HSE06 predicts that a Ge substitutional on Mo (Ge_Mo) in hexagonal MoSi2 (on 1 of 9 sublattice sites) has a calculated ε(lowest unoccupied) − ε(highest occupied) of 0.000 eV.